Crystal & Space group & Functional & Bulk modulus B$_{0}$ [GPa] \\
\hline
YRuSi2 & P21/m & r2SCAN & 140 \\